Formula	Symmetry	System	Method	Result	observed
Mo₃WSe₄Te₄	Imm2	-	rVV10	lattice parameter a 3.474 Å; unit-cell edge length b 27.66 Å; unit cell dimension c 6.000 Å	-
CdI₂	-	two-dimensional crystal	PBE	lattice parameter a 4.327 Å; out-of-plane distance between the outermost atoms 3.447 Å	-
Al₃GaAs₄	Amm2	-	r2SCAN	lattice parameter a 4.014 Å; unit-cell edge length b 8.027 Å; unit cell dimension c 11.34 Å; mass per unit volume 4.092 g/cm^3; mean nearest-neighbor separation 2.456 Å; average distance d_avg from As to the 4 nearest atoms 2.457 Å	-
MoW₃S₈	Cm	-	PBE+D3(BJ)	lattice parameter a 12.58 Å; unit-cell edge length b 6.313 Å; unit cell dimension c 5.467 Å; mass per unit volume 7.221 g/cm^3; mean nearest-neighbor separation 2.404 Å; conventional-cell β 106.8 degrees	-
HfZrC2	R-3m	Cl substituting for C, 1 in 14	PBEsol	lattice parameter a 3.310 Å; unit cell dimension c 16.22 Å; doped-site bond distance d_avg, averaged over the 6 nearest neighbours 2.520 Å; relative change in volume per atom 2.838 %	-
cubic GeTe	Fm-3m	-	PBEsol	lattice parameter a 5.887 Å; mass per unit volume 6.519 g/cm^3; mean nearest-neighbor separation 2.943 Å; average distance d_avg from Te to the 6 nearest atoms 2.943 Å	a = 6 Å (cubic rock-salt), density 6.16 g/cm³ (cubic, 298 K)
WIrO₅	Amm2	-	r2SCAN	lattice parameter a 3.780 Å; unit-cell edge length b 3.930 Å; unit cell dimension c 12.39 Å	-
HfTiN2	P4/mmm	-	PBE	lattice parameter a 3.125 Å; unit cell dimension c 4.409 Å; mass per unit volume 9.812 g/cm^3; mean nearest-neighbor separation 2.204 Å; shortest interatomic distance 2.204 Å	-